* CdS2SeTeZn3 in #8: PET-OMAD-S (machine-learned potential) Hill-averaged shear modulus GH 24.09 GPa, VRH Young's modulus 63.50 GPa, maximum zone-centre vibrational frequency of the computational cell 288.1 1/cm, alloy formation enthalpy from the Cm parent compounds CdZn3S3Te and CdZn3Se3Te 4.498 meV/atom, Poisson's ratio (Voigt–Reuss–Hill average) 0.318, longitudinal sound speed in the polycrystalline material 4.191 km/s
* K3Lu3SeS5 in P31m: PET-MAD-S 1.6 (machine-learned potential) Hill-averaged shear modulus GH 28.65 GPa, VRH Young's modulus 71.11 GPa, maximum zone-centre vibrational frequency of the computational cell 275.7 1/cm, alloy formation enthalpy from the P-3m1 parent compounds KLuSe2 and KLuS2 3.611 meV/atom, Poisson's ratio (Voigt–Reuss–Hill average) 0.241, longitudinal sound speed in the polycrystalline material 4.185 km/s
* Al5RhRu4 in #83: PET-OMAD-S (machine-learned potential) Hill-averaged shear modulus GH 103.9 GPa, VRH Young's modulus 266.0 GPa, elastic modulus C11 336.2 GPa, elastic modulus C12 121.8 GPa, elastic modulus C13 147.3 GPa, elastic modulus C33 311.9 GPa
* BLiO3Zn in #2: MACE-MPA-0+D3(BJ) (machine-learned potential) Hill-averaged shear modulus GH 33.40 GPa, VRH Young's modulus 86.29 GPa, Poisson's ratio (Voigt–Reuss–Hill average) 0.292, longitudinal sound speed in the polycrystalline material 5.676 km/s, polycrystalline shear wave velocity 3.078 km/s, θD from the mean sound velocity 470.0 K
* ordered Ga0.25Al0.75Sb in #121: PET-OMAD-S (machine-learned potential) Hill-averaged shear modulus GH 28.78 GPa, VRH Young's modulus 71.80 GPa, elastic modulus C11 73.50 GPa, elastic modulus C12 34.32 GPa, elastic modulus C13 34.33 GPa, elastic modulus C33 73.85 GPa
* BCu2InSe4 in #82: PET-OMAD-S (machine-learned potential) Hill-averaged shear modulus GH 29.90 GPa, VRH Young's modulus 79.06 GPa, elastic modulus C11 99.14 GPa, elastic modulus C12 59.67 GPa, elastic modulus C13 61.27 GPa, elastic modulus C33 103.1 GPa
* TaP2 (tantalum diphosphide) in #2: PET-OMAD-S (machine-learned potential) Hill-averaged shear modulus GH 101.2 GPa, VRH Young's modulus 251.0 GPa, maximum zone-centre vibrational frequency of the computational cell 420.8 1/cm, Poisson's ratio (Voigt–Reuss–Hill average) 0.240, longitudinal sound speed in the polycrystalline material 5.854 km/s, polycrystalline shear wave velocity 3.423 km/s
* CaGaLa2 in #99: PET-MAD-S 1.6 (machine-learned potential) Hill-averaged shear modulus GH 13.82 GPa, VRH Young's modulus 35.69 GPa, elastic modulus C11 41.98 GPa, elastic modulus C12 13.98 GPa, elastic modulus C13 26.96 GPa, elastic modulus C33 40.54 GPa
* Ga2LuPt2Sr in #164: MACE-MPA-0 (machine-learned potential) Hill-averaged shear modulus GH 31.91 GPa, VRH Young's modulus 83.82 GPa, elastic modulus C11 145.7 GPa, elastic modulus C12 77.52 GPa, elastic modulus C13 43.03 GPa, elastic modulus C33 90.33 GPa
* CuAuIn2Te4 in I-4: SevenNet-0 (machine-learned potential) Hill-averaged shear modulus GH 10.25 GPa, VRH Young's modulus 28.36 GPa, maximum zone-centre vibrational frequency of the computational cell 149.7 1/cm, alloy formation enthalpy from the I-42d parent compounds AuInTe2 and CuInTe2 -2.591 meV/atom, Poisson's ratio (Voigt–Reuss–Hill average) 0.384, longitudinal sound speed in the polycrystalline material 2.935 km/s
* AlAs5Ga2In2 in #160: DFT (PBEsol) Hill-averaged shear modulus GH 33.32 GPa, VRH Young's modulus 84.90 GPa, elastic modulus C11 111.7 GPa, elastic modulus C12 40.47 GPa, elastic modulus C13 33.90 GPa, elastic modulus C33 123.9 GPa
* AlAsPTl in #9: PET-OMat-S (machine-learned potential) Hill-averaged shear modulus GH 30.84 GPa, VRH Young's modulus 78.30 GPa, Poisson's ratio (Voigt–Reuss–Hill average) 0.270, longitudinal sound speed in the polycrystalline material 4.231 km/s, polycrystalline shear wave velocity 2.376 km/s, θD from the mean sound velocity 267.0 K
* InO8Sc3Sr2 in #8: DFT (PBEsol) Hill-averaged shear modulus GH 76.51 GPa, VRH Young's modulus 196.1 GPa, maximum zone-centre vibrational frequency of the computational cell 648.7 1/cm, alloy formation enthalpy from the Cmcm parent compounds SrSc2O4 and SrIn2O4 9.712 meV/atom, Poisson's ratio (Voigt–Reuss–Hill average) 0.281, longitudinal sound speed in the polycrystalline material 6.952 km/s
* AgBaScTe3 in #63: DFT (PBEsol) Hill-averaged shear modulus GH 22.55 GPa, VRH Young's modulus 57.49 GPa, maximum zone-centre vibrational frequency of the computational cell 201.9 1/cm, Poisson's ratio (Voigt–Reuss–Hill average) 0.275, longitudinal sound speed in the polycrystalline material 3.377 km/s, polycrystalline shear wave velocity 1.882 km/s
* Al2GaIn2N5 in #119: PET-MAD-S 1.6 (machine-learned potential) Hill-averaged shear modulus GH 88.99 GPa, VRH Young's modulus 228.1 GPa, elastic modulus C11 323.9 GPa, elastic modulus C12 56.15 GPa, elastic modulus C13 140.7 GPa, elastic modulus C33 241.7 GPa
* Au2AgPdIn2 in C2: MACE-MPA-0 (machine-learned potential) (remark: doubtful: the cells may differ in a second way, such as a distortion that only some of them made, so their differences needn't come from the stated change) Hill-averaged shear modulus GH 19.61 GPa, VRH Young's modulus 55.17 GPa